First-principles data

Crystal  Space group  Functional  Result
tetragonal Na-Ba-In compound Na2Ba2In  #139  r²SCAN  net transport spin polarization along the majority-spin direction 0.00 %; minimum plasma frequency over all directions 2.63 eV; ħω_p (largest principal component) 3.69 eV; resistivity–mean free path product 23.8 10⁻¹⁶ Ω m²; ρλ along the best axis 20.0 10⁻¹⁶ Ω m²; ρλ figure of merit along the least favorable axis 38.1 10⁻¹⁶ Ω m²
cubic Cs2HgSbBr6  #225  r2SCAN+rVV10  net transport spin polarization along the majority-spin direction 0.00 %; root-mean-square band velocity at E_F 7.00 10⁵ m/s; minimum plasma frequency over all directions 2.60 eV; resistivity–mean free path product 52.3 10⁻¹⁶ Ω m²; ρλ along the best axis 52.3 10⁻¹⁶ Ω m²; ρλ figure of merit along the least favorable axis 52.3 10⁻¹⁶ Ω m²
tetragonal ZrMo2N (zirconium molybdenum nitride)  #129  r²SCAN  net transport spin polarization along the majority-spin direction 0.00 %; minimum plasma frequency over all directions 2.74 eV; ħω_p (largest principal component) 4.70 eV; resistivity–mean free path product 14.7 10⁻¹⁶ Ω m²; ρλ along the best axis 11.9 10⁻¹⁶ Ω m²; ρλ figure of merit along the least favorable axis 27.3 10⁻¹⁶ Ω m²
tetragonal Zr-Ru-Pd compound Zr4RuPd  #123  r²SCAN  net transport spin polarization along the majority-spin direction 0.00 %; minimum plasma frequency over all directions 3.08 eV; ħω_p (largest principal component) 4.45 eV; resistivity–mean free path product 12.8 10⁻¹⁶ Ω m²; ρλ along the best axis 10.6 10⁻¹⁶ Ω m²; ρλ figure of merit along the least favorable axis 21.7 10⁻¹⁶ Ω m²
tetragonal K-In compound KIn4  #139  r2SCAN+rVV10  net transport spin polarization along the majority-spin direction 0.00 %; root-mean-square band velocity at E_F 10.04 10⁵ m/s; minimum plasma frequency over all directions 2.69 eV; resistivity–mean free path product 24.1 10⁻¹⁶ Ω m²; ρλ along the best axis 18.4 10⁻¹⁶ Ω m²; ρλ figure of merit along the least favorable axis 65.2 10⁻¹⁶ Ω m²
Hf2Si  I4/mcm  r²SCAN  net transport spin polarization along the majority-spin direction 0.00 %; minimum plasma frequency over all directions 2.79 eV; ħω_p (largest principal component) 4.81 eV; resistivity–mean free path product 20.3 10⁻¹⁶ Ω m²; ρλ along the best axis 11.8 10⁻¹⁶ Ω m²; ρλ figure of merit along the least favorable axis 31.6 10⁻¹⁶ Ω m²
orthorhombic Ho-Pd-Al compound HoPdAl  #62  r²SCAN  net transport spin polarization along the majority-spin direction 0.00 %; minimum plasma frequency over all directions 2.86 eV; ħω_p (largest principal component) 4.14 eV; resistivity–mean free path product 19.7 10⁻¹⁶ Ω m²; ρλ along the best axis 15.9 10⁻¹⁶ Ω m²; ρλ figure of merit along the least favorable axis 26.7 10⁻¹⁶ Ω m²
tetragonal Hf-Co-Al compound Hf2CoAl8  #123  r²SCAN  net transport spin polarization along the majority-spin direction 0.00 %; minimum plasma frequency over all directions 2.25 eV; ħω_p (largest principal component) 5.23 eV; resistivity–mean free path product 17.0 10⁻¹⁶ Ω m²; ρλ along the best axis 12.7 10⁻¹⁶ Ω m²; ρλ figure of merit along the least favorable axis 51.1 10⁻¹⁶ Ω m²
cubic Hf3NbC4 (hafnium niobium carbide)  #221  r²SCAN  net transport spin polarization along the majority-spin direction 0.00 %; minimum plasma frequency over all directions 5.14 eV; ħω_p (largest principal component) 5.14 eV; resistivity–mean free path product 15.0 10⁻¹⁶ Ω m²; ρλ along the best axis 15.0 10⁻¹⁶ Ω m²; ρλ figure of merit along the least favorable axis 15.0 10⁻¹⁶ Ω m²
rhombohedral CaHf3N4 (calcium hafnium nitride)  #166  r²SCAN  net transport spin polarization along the majority-spin direction 0.00 %; minimum plasma frequency over all directions 3.95 eV; ħω_p (largest principal component) 5.36 eV; resistivity–mean free path product 15.7 10⁻¹⁶ Ω m²; ρλ along the best axis 13.2 10⁻¹⁶ Ω m²; ρλ figure of merit along the least favorable axis 25.6 10⁻¹⁶ Ω m²
tetragonal TiV2N (titanium vanadium nitride)  #129  r²SCAN  net transport spin polarization along the majority-spin direction 0.00 %; minimum plasma frequency over all directions 1.91 eV; ħω_p (largest principal component) 3.42 eV; resistivity–mean free path product 16.2 10⁻¹⁶ Ω m²; ρλ along the best axis 13.4 10⁻¹⁶ Ω m²; ρλ figure of merit along the least favorable axis 28.1 10⁻¹⁶ Ω m²
L21 Ni2ZrAl  -  r²SCAN  net transport spin polarization along the majority-spin direction 0.00 %; minimum plasma frequency over all directions 4.57 eV; ħω_p (largest principal component) 4.57 eV; resistivity–mean free path product 9.4 10⁻¹⁶ Ω m²; ρλ along the best axis 9.4 10⁻¹⁶ Ω m²; ρλ figure of merit along the least favorable axis 9.4 10⁻¹⁶ Ω m²
orthorhombic NbNiAs2 (niobium nickel arsenide)  #62  r²SCAN  net transport spin polarization along the majority-spin direction 0.00 %; minimum plasma frequency over all directions 2.36 eV; ħω_p (largest principal component) 2.87 eV; resistivity–mean free path product 25.0 10⁻¹⁶ Ω m²; ρλ along the best axis 21.9 10⁻¹⁶ Ω m²; ρλ figure of merit along the least favorable axis 30.7 10⁻¹⁶ Ω m²
monoclinic Li-Cd-In compound Li6Cd3In  #11  r²SCAN  net transport spin polarization along the majority-spin direction 0.00 %; minimum plasma frequency over all directions 4.28 eV; ħω_p (largest principal component) 5.66 eV; resistivity–mean free path product 16.0 10⁻¹⁶ Ω m²; ρλ along the best axis 12.9 10⁻¹⁶ Ω m²; ρλ figure of merit along the least favorable axis 21.0 10⁻¹⁶ Ω m²
orthorhombic NbV2C (niobium vanadium carbide)  #65  r²SCAN  net transport spin polarization along the majority-spin direction 0.00 %; minimum plasma frequency over all directions 3.79 eV; ħω_p (largest principal component) 4.19 eV; resistivity–mean free path product 12.3 10⁻¹⁶ Ω m²; ρλ along the best axis 10.9 10⁻¹⁶ Ω m²; ρλ figure of merit along the least favorable axis 13.3 10⁻¹⁶ Ω m²
tetragonal Li-Mg-Zr compound LiMgZr  #129  r²SCAN  net transport spin polarization along the majority-spin direction 0.00 %; minimum plasma frequency over all directions 2.78 eV; ħω_p (largest principal component) 4.22 eV; resistivity–mean free path product 18.8 10⁻¹⁶ Ω m²; ρλ along the best axis 15.0 10⁻¹⁶ Ω m²; ρλ figure of merit along the least favorable axis 37.9 10⁻¹⁶ Ω m²
tetragonal Ti2Si (titanium silicide)  #140  r²SCAN  net transport spin polarization along the majority-spin direction 0.00 %; minimum plasma frequency over all directions 2.56 eV; ħω_p (largest principal component) 3.88 eV; resistivity–mean free path product 20.0 10⁻¹⁶ Ω m²; ρλ along the best axis 13.0 10⁻¹⁶ Ω m²; ρλ figure of merit along the least favorable axis 27.5 10⁻¹⁶ Ω m²
orthorhombic Ba-Zn-Ga compound Ba3ZnGa  #63  r2SCAN+rVV10  net transport spin polarization along the majority-spin direction 0.00 %; root-mean-square band velocity at E_F 4.45 10⁵ m/s; minimum plasma frequency over all directions 1.54 eV; resistivity–mean free path product 29.3 10⁻¹⁶ Ω m²; ρλ along the best axis 21.0 10⁻¹⁶ Ω m²; ρλ figure of merit along the least favorable axis 105.8 10⁻¹⁶ Ω m²
orthorhombic MgTi4N5 (magnesium titanium nitride)  #71  r²SCAN  net transport spin polarization along the majority-spin direction 0.00 %; minimum plasma frequency over all directions 3.24 eV; ħω_p (largest principal component) 6.32 eV; resistivity–mean free path product 11.4 10⁻¹⁶ Ω m²; ρλ along the best axis 7.6 10⁻¹⁶ Ω m²; ρλ figure of merit along the least favorable axis 23.2 10⁻¹⁶ Ω m²
Mo3Ir  Pm-3n  r²SCAN  net transport spin polarization along the majority-spin direction 0.00 %; minimum plasma frequency over all directions 4.32 eV; ħω_p (largest principal component) 4.32 eV; resistivity–mean free path product 9.4 10⁻¹⁶ Ω m²; ρλ along the best axis 9.4 10⁻¹⁶ Ω m²; ρλ figure of merit along the least favorable axis 9.4 10⁻¹⁶ Ω m²
NaSr2Au4  P-1  r²SCAN  net transport spin polarization along the majority-spin direction 0.00 %; minimum plasma frequency over all directions 2.68 eV; ħω_p (largest principal component) 4.08 eV; resistivity–mean free path product 29.0 10⁻¹⁶ Ω m²; ρλ along the best axis 19.0 10⁻¹⁶ Ω m²; ρλ figure of merit along the least favorable axis 40.9 10⁻¹⁶ Ω m²
triclinic Pd-Cu-Al compound Pd4Cu5Al  #2  r²SCAN  net transport spin polarization along the majority-spin direction 0.00 %; minimum plasma frequency over all directions 5.18 eV; ħω_p (largest principal component) 6.91 eV; resistivity–mean free path product 11.9 10⁻¹⁶ Ω m²; ρλ along the best axis 8.9 10⁻¹⁶ Ω m²; ρλ figure of merit along the least favorable axis 14.8 10⁻¹⁶ Ω m²
orthorhombic Ti4SiN2  #63  r²SCAN  net transport spin polarization along the majority-spin direction 0.00 %; minimum plasma frequency over all directions 2.04 eV; ħω_p (largest principal component) 3.87 eV; resistivity–mean free path product 16.5 10⁻¹⁶ Ω m²; ρλ along the best axis 10.3 10⁻¹⁶ Ω m²; ρλ figure of merit along the least favorable axis 34.1 10⁻¹⁶ Ω m²
orthorhombic Hf-V-Mo compound HfVMo  #74  r²SCAN  net transport spin polarization along the majority-spin direction 0.00 %; minimum plasma frequency over all directions 3.39 eV; ħω_p (largest principal component) 5.12 eV; resistivity–mean free path product 10.2 10⁻¹⁶ Ω m²; ρλ along the best axis 7.4 10⁻¹⁶ Ω m²; ρλ figure of merit along the least favorable axis 13.3 10⁻¹⁶ Ω m²
Nb2CoGa3  P63/mmc  r²SCAN  net transport spin polarization along the majority-spin direction 0.00 %; minimum plasma frequency over all directions 1.45 eV; ħω_p (largest principal component) 2.31 eV; resistivity–mean free path product 28.4 10⁻¹⁶ Ω m²; ρλ along the best axis 22.7 10⁻¹⁶ Ω m²; ρλ figure of merit along the least favorable axis 57.4 10⁻¹⁶ Ω m²
tetragonal Cs2In7Sb (cesium indium antimonide)  #115  r²SCAN  net transport spin polarization along the majority-spin direction 0.00 %; minimum plasma frequency over all directions 1.47 eV; ħω_p (largest principal component) 4.21 eV; resistivity–mean free path product 27.3 10⁻¹⁶ Ω m²; ρλ along the best axis 19.5 10⁻¹⁶ Ω m²; ρλ figure of merit along the least favorable axis 129.6 10⁻¹⁶ Ω m²
cubic Cu3Ge (copper germanide)  #221  r²SCAN  net transport spin polarization along the majority-spin direction 0.00 %; minimum plasma frequency over all directions 8.53 eV; ħω_p (largest principal component) 8.53 eV; resistivity–mean free path product 7.4 10⁻¹⁶ Ω m²; ρλ along the best axis 7.4 10⁻¹⁶ Ω m²; ρλ figure of merit along the least favorable axis 7.4 10⁻¹⁶ Ω m²
monoclinic V4CN  #12  r²SCAN  net transport spin polarization along the majority-spin direction 0.00 %; minimum plasma frequency over all directions 3.98 eV; ħω_p (largest principal component) 4.27 eV; resistivity–mean free path product 11.2 10⁻¹⁶ Ω m²; ρλ along the best axis 10.5 10⁻¹⁶ Ω m²; ρλ figure of merit along the least favorable axis 11.7 10⁻¹⁶ Ω m²
cubic Ti6Al2C (titanium aluminum carbide)  #225  r²SCAN  net transport spin polarization along the majority-spin direction -2 %; minimum plasma frequency over all directions 1.97 eV; ħω_p (largest principal component) 1.97 eV; resistivity–mean free path product 20.0 10⁻¹⁶ Ω m²; ρλ along the best axis 20.0 10⁻¹⁶ Ω m²; ρλ figure of merit along the least favorable axis 20.0 10⁻¹⁶ Ω m²
orthorhombic Ba2Ge3 (barium germanide)  #63  r²SCAN  net transport spin polarization along the majority-spin direction 0.00 %; minimum plasma frequency over all directions 1.23 eV; ħω_p (largest principal component) 4.76 eV; resistivity–mean free path product 24.2 10⁻¹⁶ Ω m²; ρλ along the best axis 11.1 10⁻¹⁶ Ω m²; ρλ figure of merit along the least favorable axis 145.4 10⁻¹⁶ Ω m²
Heusler LiAg2Sn  Fm-3m  r²SCAN  net transport spin polarization along the majority-spin direction 0.00 %; minimum plasma frequency over all directions 7.25 eV; ħω_p (largest principal component) 7.25 eV; resistivity–mean free path product 12.1 10⁻¹⁶ Ω m²; ρλ along the best axis 12.1 10⁻¹⁶ Ω m²; ρλ figure of merit along the least favorable axis 12.1 10⁻¹⁶ Ω m²
orthorhombic BaSi (barium silicide)  #63  r2SCAN+rVV10  net transport spin polarization along the majority-spin direction 0.00 %; root-mean-square band velocity at E_F 3.82 10⁵ m/s; minimum plasma frequency over all directions 1.15 eV; resistivity–mean free path product 70.0 10⁻¹⁶ Ω m²; ρλ along the best axis 39.1 10⁻¹⁶ Ω m²; ρλ figure of merit along the least favorable axis 140.0 10⁻¹⁶ Ω m²